Relaxed structures from a DFT study of Ge on P's site at the B core of the 30° Shockley partial in BP (F-43m)

They can include metastable forms and reference structures, such as a clean host or a free molecule. Learned potentials proposed many of the starting structures, and made any amorphous part.

The defect in the dipole's cell (B288GeP287, net moment 1 μB), relaxed in r2SCAN:
576
Lattice="17.1489 -15.7539 0.7958 16.2748 15.7539 -0.6512 0 0 12.8304" pbc="T T T"
P 10.004 7.535 -0.245
B 11.876 8.187 -0.154
B 22.994 8.188 -0.197
P 13.769 4.908 -0.102
P 19.335 4.909 -0.085
B 15.623 5.56 -0.082
B 21.172 5.571 -0.127
P 15.606 7.525 -0.094
P 21.155 7.525 -0.136
B 17.46 8.175 -0.09
P 17.466 10.139 -0.068
P 11.892 10.165 -0.133
B 13.768 10.807 -0.074
B 19.317 10.789 -0.087
P 17.543 2.288 -0.016
B 13.816 2.943 -0.049
B 19.377 2.949 -0.042
P 13.817 12.775 -0.01
P 19.342 12.752 -0.035
B 15.691 13.43 0.013
P 10.333 -0.368 0.145
P 15.79 -0.334 0.084
B 12.126 0.313 0.074
B 17.619 0.324 0.064
B 10.366 -2.345 0.241
B 21.471 -2.279 0.208
P 23.422 -5.568 0.36
B 8.578 -5.028 0.377
P 8.579 -3.116 0.373
Ge 25.317 -2.852 0.36
P 6.719 -5.63 0.468
B 25.282 -4.938 0.464
B 4.905 -2.349 0.573
P 4.957 -0.354 0.705
B 27.289 -2.216 0.763
B 3.176 0.331 0.787
P 32.968 -0.337 0.927
B 31.152 0.336 0.972
P 3.363 2.309 0.958
B 5.263 2.95 1.032
P 27.396 -0.273 1.102
P 5.304 4.92 1.102
B 27.604 3.026 1.229
P 27.621 4.966 1.257
B 7.186 5.549 1.257
B 9.073 8.201 1.335
P 9.143 2.239 1.43
P 25.773 2.393 1.41
P 10.961 4.899 1.424
B 23.935 5.607 1.373
P 23.924 7.547 1.38
B 11.001 2.928 1.489
B 22.142 2.967 1.502
P 16.559 4.906 1.531
P 22.106 4.926 1.464
B 12.824 5.56 1.483
B 18.404 5.56 1.52
P 12.812 7.532 1.466
P 18.385 7.52 1.509
B 14.676 8.181 1.506
B 20.231 8.172 1.48
P 14.689 10.149 1.53
P 20.231 10.127 1.498
B 16.55 10.8 1.546
P 7.673 -0.543 1.597
B 20.404 0.333 1.638
P 14.762 2.286 1.58
P 20.317 2.296 1.562
B 16.605 2.943 1.577
P 16.592 12.766 1.605
B 18.448 13.424 1.596
B 16.825 -12.771 1.747
P 13.024 -0.344 1.711
P 18.574 -0.33 1.67
P 24.086 -0.274 1.664
B 9.383 0.29 1.715
B 14.854 0.323 1.679
P 14.969 -13.432 1.755
P 16.868 -10.807 1.806
B 18.728 -10.155 1.823
P 18.745 -8.187 1.847
B 15.036 -7.53 1.843
P 15.021 -5.57 1.832
B 16.865 -4.914 1.821
P 11.288 -2.981 1.847
P 16.822 -2.951 1.774
B 13.111 -2.307 1.787
B 18.664 -2.294 1.771
B 13.188 -10.139 1.854
P 13.191 -8.185 1.871
B 20.607 -7.537 1.888
P 20.603 -5.564 1.87
B 11.319 -4.939 1.885
B 22.466 -4.904 1.93
P 22.434 -2.927 1.863
P 24.352 -8.214 2.03
B 9.498 -7.564 1.968
P 9.491 -5.623 1.974
B 7.649 -2.439 1.964
B 24.237 -2.196 2.01
B 25.772 0.534 1.99
P 26.231 -5.567 2.093
B 5.798 -4.984 2.095
P 5.81 -3.039 2.127
B 28.114 -4.921 2.254
P 28.178 -2.945 2.326
B 6.027 0.294 2.279
B 30.071 -2.315 2.41
P 2.268 -0.343 2.374
B 0.451 0.332 2.42
P 30.251 -0.332 2.565
B 28.476 0.354 2.642
P 6.213 2.258 2.628
P 28.519 2.34 2.781
B 8.13 2.866 2.942
P 8.132 4.868 2.905
B 26.7 5.617 2.882
B 24.842 3.114 2.977
P 24.842 5.015 2.971
B 10.006 5.543 2.997
P 10.006 7.531 2.965
B 23.001 8.18 3.011
P 11.959 2.275 3.141
P 23.057 2.339 3.11
P 13.767 4.906 3.106
P 19.339 4.908 3.122
B 15.622 5.56 3.126
B 21.178 5.569 3.08
P 15.606 7.525 3.113
P 21.158 7.524 3.071
B 11.876 8.188 3.056
B 17.461 8.177 3.117
P 17.469 10.141 3.138
P 11.89 10.167 3.075
B 13.767 10.807 3.137
B 19.323 10.793 3.12
B 23.091 0.363 3.224
P 17.549 2.288 3.191
B 13.811 2.94 3.161
B 19.383 2.947 3.164
P 13.82 12.775 3.207
P 19.358 12.757 3.17
B 15.688 13.43 3.229
P 17.727 -13.438 3.34
P 15.806 -0.333 3.288
P 21.307 -0.318 3.274
B 12.066 0.312 3.303
B 17.638 0.325 3.267
B 14.078 -12.756 3.386
B 19.6 -12.776 3.364
P 14.104 -10.798 3.438
P 19.65 -10.811 3.429
B 15.952 -10.146 3.42
P 15.962 -8.184 3.442
B 17.813 -7.532 3.447
P 17.801 -5.568 3.434
B 14.09 -4.919 3.436
P 14.049 -2.959 3.392
P 19.606 -2.95 3.401
B 15.883 -2.297 3.367
B 21.446 -2.282 3.427
P 10.232 -0.375 3.374
B 21.524 -10.167 3.489
P 10.427 -8.2 3.547
P 21.545 -8.19 3.508
B 12.266 -7.536 3.487
P 12.253 -5.583 3.478
B 19.653 -4.914 3.455
B 10.351 -2.331 3.453
B 23.416 -7.54 3.6
P 23.421 -5.55 3.566
B 8.553 -4.963 3.591
P 8.54 -3.002 3.589
P 25.304 -2.869 3.602
P 6.717 -5.625 3.676
B 25.293 -4.87 3.651
B 4.939 -2.352 3.778
B 27.239 -2.259 3.918
P 5.078 -0.373 3.886
B 25.803 0.533 3.875
B 3.248 0.322 3.966
P 27.484 -0.292 4.189
P 32.947 -0.336 4.158
B 31.128 0.337 4.207
P 3.376 2.303 4.157
B 5.271 2.942 4.229
P 5.309 4.918 4.304
B 27.617 3.033 4.409
P 25.795 2.391 4.477
P 27.625 4.97 4.458
B 7.189 5.549 4.462
B 9.068 8.212 4.533
P 9.117 2.229 4.647
P 10.956 4.893 4.635
B 23.934 5.609 4.606
P 23.924 7.549 4.603
B 10.989 2.918 4.7
B 22.136 2.97 4.722
P 16.559 4.906 4.737
P 22.103 4.928 4.68
B 12.821 5.556 4.691
B 18.404 5.56 4.725
P 12.812 7.529 4.673
P 18.385 7.519 4.716
B 14.676 8.178 4.714
B 20.229 8.171 4.687
P 14.69 10.146 4.737
P 20.228 10.125 4.707
P 24.183 -0.268 4.762
P 14.764 2.287 4.784
P 20.314 2.297 4.777
B 16.606 2.943 4.782
B 16.553 10.798 4.753
P 16.599 12.764 4.81
B 18.456 13.423 4.799
P 13.041 -0.343 4.899
P 18.564 -0.33 4.893
B 14.864 0.323 4.873
B 20.388 0.332 4.87
P 14.964 -13.432 4.97
B 16.822 -12.77 4.96
P 16.867 -10.805 5.016
B 18.727 -10.152 5.033
P 15.02 -5.57 5.041
B 16.864 -4.914 5.03
P 11.291 -2.981 5.047
P 16.818 -2.952 4.984
B 13.114 -2.307 4.989
B 18.657 -2.294 4.984
B 9.274 0.278 4.984
B 13.19 -10.136 5.059
P 13.192 -8.184 5.079
P 18.745 -8.185 5.056
B 15.036 -7.529 5.051
B 20.608 -7.533 5.096
P 20.604 -5.56 5.078
B 11.321 -4.94 5.087
B 22.468 -4.898 5.136
P 22.442 -2.921 5.063
B 24.307 -2.224 5.12
P 24.353 -8.211 5.237
B 9.498 -7.565 5.164
P 9.492 -5.625 5.162
P 26.229 -5.547 5.305
B 5.793 -4.988 5.307
B 7.623 -2.432 5.261
P 5.798 -3.046 5.353
B 28.11 -4.915 5.466
P 28.145 -2.937 5.537
B 30.043 -2.307 5.612
P 2.297 -0.344 5.56
B 0.48 0.332 5.61
B 5.913 0.312 5.552
P 7.613 -0.539 5.664
P 30.161 -0.323 5.796
P 6.189 2.271 5.85
B 28.317 0.362 5.876
P 28.47 2.339 5.99
P 8.127 4.873 6.114
B 26.705 5.607 6.089
B 8.12 2.876 6.153
B 24.902 2.964 6.176
P 24.873 4.935 6.174
B 10.003 5.548 6.202
P 10.004 7.538 6.169
B 22.994 8.188 6.218
P 11.97 2.275 6.344
P 23.082 2.316 6.311
P 13.769 4.908 6.313
P 19.334 4.91 6.33
B 15.623 5.56 6.333
B 21.171 5.573 6.288
P 15.607 7.524 6.321
P 21.155 7.526 6.279
B 11.876 8.189 6.261
B 17.461 8.175 6.325
P 17.467 10.138 6.347
P 11.891 10.166 6.281
B 13.767 10.807 6.341
B 19.317 10.789 6.329
B 23.225 0.36 6.398
P 17.542 2.288 6.399
B 13.816 2.943 6.366
B 19.376 2.949 6.373
P 13.815 12.774 6.404
P 19.344 12.752 6.381
B 15.69 13.43 6.428
P 17.737 -13.437 6.543
P 15.789 -0.334 6.498
P 21.376 -0.318 6.464
B 12.126 0.312 6.489
B 17.618 0.324 6.478
B 14.053 -12.767 6.596
B 19.608 -12.778 6.567
P 14.095 -10.803 6.647
P 19.654 -10.812 6.633
B 15.947 -10.15 6.629
P 17.802 -5.567 6.642
B 14.085 -4.919 6.644
P 14.043 -2.958 6.601
P 19.615 -2.945 6.604
B 15.875 -2.297 6.575
B 21.467 -2.281 6.625
P 10.333 -0.369 6.56
B 21.527 -10.169 6.694
P 15.96 -8.186 6.65
P 21.546 -8.191 6.715
B 12.263 -7.538 6.695
B 17.813 -7.532 6.655
P 12.248 -5.583 6.686
B 19.656 -4.912 6.662
B 10.366 -2.345 6.656
P 10.422 -8.199 6.755
B 23.416 -7.539 6.807
P 23.419 -5.548 6.776
B 8.578 -5.028 6.793
P 8.58 -3.117 6.788
P 25.294 -2.861 6.818
P 6.719 -5.63 6.883
B 25.289 -4.864 6.866
B 4.907 -2.349 6.988
B 27.21 -2.252 7.146
P 4.958 -0.354 7.12
B 3.177 0.332 7.203
P 32.967 -0.336 7.342
B 31.151 0.336 7.387
P 3.364 2.309 7.373
B 5.264 2.951 7.447
P 27.368 -0.282 7.507
P 5.305 4.922 7.517
B 27.601 3.024 7.644
P 27.62 4.965 7.673
B 7.187 5.551 7.671
B 9.068 8.211 7.741
P 9.143 2.239 7.845
P 25.769 2.396 7.825
P 10.962 4.898 7.838
B 23.934 5.608 7.788
P 23.923 7.548 7.795
B 11.001 2.927 7.903
B 22.139 2.972 7.915
P 16.559 4.905 7.946
P 22.104 4.928 7.877
B 12.823 5.561 7.898
B 18.404 5.56 7.935
P 12.812 7.533 7.881
P 18.386 7.52 7.924
B 14.676 8.181 7.921
B 20.231 8.172 7.896
P 14.687 10.149 7.945
P 20.231 10.127 7.913
P 7.673 -0.543 8.013
P 14.762 2.286 7.995
P 20.316 2.297 7.975
B 16.604 2.943 7.992
B 16.55 10.8 7.961
P 16.593 12.766 8.018
B 18.449 13.424 8.01
P 13.024 -0.344 8.126
P 18.571 -0.33 8.083
P 24.075 -0.272 8.078
B 9.383 0.29 8.13
B 14.854 0.323 8.095
B 20.4 0.333 8.052
P 14.969 -13.433 8.17
B 16.825 -12.771 8.162
P 16.868 -10.807 8.221
B 18.729 -10.154 8.239
P 15.02 -5.571 8.247
B 16.864 -4.914 8.236
P 16.818 -2.951 8.188
B 13.111 -2.307 8.203
B 18.658 -2.294 8.184
B 13.186 -10.139 8.269
P 13.19 -8.185 8.286
P 18.745 -8.187 8.262
B 15.035 -7.53 8.258
B 20.607 -7.535 8.303
P 20.601 -5.564 8.286
B 11.319 -4.939 8.301
B 22.462 -4.901 8.345
P 11.288 -2.98 8.263
P 22.428 -2.928 8.274
B 24.282 -2.232 8.328
P 24.352 -8.211 8.446
B 9.498 -7.564 8.383
P 9.49 -5.622 8.389
B 7.649 -2.439 8.38
B 25.763 0.537 8.401
P 26.23 -5.548 8.516
B 5.799 -4.984 8.51
P 5.811 -3.039 8.542
B 28.114 -4.92 8.672
P 28.152 -2.947 8.74
B 6.028 0.294 8.694
B 30.057 -2.313 8.812
P 2.268 -0.343 8.789
B 0.451 0.332 8.834
P 30.244 -0.333 8.977
P 6.213 2.258 9.043
B 28.464 0.337 9.056
P 28.514 2.333 9.193
P 8.132 4.868 9.319
B 26.699 5.617 9.297
B 8.13 2.866 9.356
B 24.839 3.115 9.391
P 24.841 5.015 9.386
B 10.005 5.544 9.406
P 10.005 7.532 9.375
B 23.001 8.18 9.426
P 23.052 2.341 9.519
P 13.767 4.906 9.521
P 19.339 4.908 9.537
B 15.622 5.559 9.541
B 21.178 5.569 9.495
P 15.606 7.525 9.528
P 21.158 7.524 9.487
B 11.874 8.19 9.471
B 17.461 8.176 9.532
P 11.887 10.169 9.495
B 19.322 10.792 9.535
B 23.081 0.37 9.622
P 11.96 2.275 9.555
P 17.549 2.288 9.606
B 13.811 2.94 9.576
B 19.383 2.947 9.58
P 17.469 10.141 9.553
B 13.764 10.808 9.552
P 13.814 12.776 9.614
P 19.358 12.757 9.584
B 15.686 13.431 9.638
P 15.806 -0.333 9.703
P 21.299 -0.315 9.688
B 12.066 0.312 9.718
B 17.637 0.325 9.682
P 17.727 -13.438 9.754
B 14.074 -12.761 9.8
B 19.6 -12.776 9.779
P 19.65 -10.811 9.844
B 15.951 -10.148 9.835
P 17.801 -5.568 9.85
P 14.049 -2.959 9.808
P 19.603 -2.949 9.809
B 15.883 -2.297 9.782
B 21.441 -2.281 9.83
P 10.232 -0.375 9.79
P 14.102 -10.8 9.853
B 21.524 -10.167 9.904
P 15.961 -8.185 9.857
P 21.545 -8.19 9.924
B 12.266 -7.536 9.902
B 17.813 -7.532 9.862
P 12.253 -5.583 9.893
B 14.09 -4.919 9.851
B 19.653 -4.914 9.87
B 10.351 -2.331 9.869
P 10.427 -8.2 9.962
B 23.416 -7.539 10.016
P 23.42 -5.549 9.983
B 8.553 -4.963 10.006
P 8.54 -3.002 10.004
P 25.295 -2.865 10.013
P 6.717 -5.625 10.092
B 25.291 -4.866 10.077
B 4.938 -2.352 10.193
B 27.229 -2.264 10.34
P 5.078 -0.373 10.301
B 25.794 0.532 10.288
B 3.248 0.321 10.381
P 27.474 -0.296 10.61
P 32.945 -0.337 10.571
B 31.125 0.336 10.62
P 3.376 2.302 10.572
B 5.27 2.941 10.644
P 5.308 4.916 10.719
B 27.615 3.031 10.822
P 25.793 2.389 10.891
P 27.625 4.969 10.871
B 7.188 5.547 10.876
B 9.071 8.204 10.942
P 10.956 4.894 11.048
B 23.934 5.608 11.022
P 23.924 7.548 11.019
P 9.117 2.23 11.062
B 10.989 2.919 11.114
B 22.137 2.969 11.135
P 22.103 4.927 11.095
B 12.821 5.557 11.105
B 18.405 5.559 11.141
P 12.811 7.529 11.088
P 18.385 7.519 11.131
B 14.676 8.179 11.128
B 20.229 8.171 11.102
P 20.228 10.124 11.122
P 24.161 -0.259 11.151
P 14.765 2.287 11.199
P 20.313 2.297 11.193
B 16.606 2.943 11.197
P 16.56 4.906 11.152
P 14.689 10.147 11.152
B 16.552 10.799 11.167
P 16.595 12.764 11.223
B 18.454 13.423 11.213
P 13.042 -0.342 11.315
P 18.564 -0.33 11.31
B 14.864 0.323 11.289
B 20.387 0.333 11.284
P 14.963 -13.433 11.384
B 16.821 -12.77 11.375
P 16.866 -10.806 11.43
B 18.727 -10.153 11.448
B 16.864 -4.914 11.445
P 16.82 -2.951 11.399
B 13.115 -2.307 11.404
B 18.661 -2.294 11.397
B 9.274 0.279 11.399
B 13.189 -10.137 11.473
P 13.192 -8.184 11.494
P 18.745 -8.185 11.47
B 15.036 -7.529 11.466
B 20.608 -7.534 11.512
P 15.02 -5.57 11.456
P 20.606 -5.56 11.494
B 11.321 -4.94 11.502
P 11.292 -2.981 11.462
P 22.431 -2.914 11.461
B 24.254 -2.188 11.472
B 9.498 -7.565 11.58
P 9.492 -5.625 11.577
B 22.47 -4.895 11.552
P 24.352 -8.214 11.652
P 26.226 -5.561 11.728
B 5.793 -4.988 11.722
B 7.623 -2.432 11.677
P 5.797 -3.047 11.768
B 28.105 -4.913 11.889
P 28.152 -2.932 11.962
B 30.051 -2.307 12.021
P 2.296 -0.344 11.975
B 0.478 0.331 12.024
B 5.913 0.312 11.967
P 7.613 -0.539 12.079
P 30.163 -0.323 12.209
B 28.317 0.368 12.292
P 6.188 2.271 12.265
P 28.472 2.342 12.403
P 8.127 4.873 12.53
B 26.705 5.606 12.504
B 8.12 2.875 12.568
B 24.903 2.961 12.592
P 24.873 4.933 12.59
B 10.003 5.546 12.617
P 23.083 2.313 12.726
B 23.224 0.357 12.811
P 11.969 2.276 12.759
P 21.376 -0.319 12.88
P 17.735 -13.439 12.958
B 14.054 -12.765 13.011
B 19.605 -12.78 12.982
P 19.651 -10.815 13.048
B 15.948 -10.149 13.044
P 14.044 -2.958 13.016
P 19.62 -2.945 13.021
B 15.878 -2.297 12.991
P 14.096 -10.802 13.061
B 21.522 -10.175 13.109
P 15.961 -8.185 13.065
P 21.541 -8.2 13.13
B 12.264 -7.538 13.11
B 17.814 -7.531 13.07
P 12.248 -5.583 13.101
P 17.804 -5.566 13.057
B 14.086 -4.919 13.059
B 19.658 -4.911 13.077
P 10.422 -8.199 13.17
B 23.404 -7.55 13.222
